{"compound": "Cu", "space_group": "Fm-3m", "system": "Al-B pair (Al on Cu's site and interstitial B), 108-site supercell, 2.15 Å apart, sharing 4 host neighbours, B beside 5 Cu", "method": "r²SCAN", "nearest B–Cu separation [Å]": 1.89}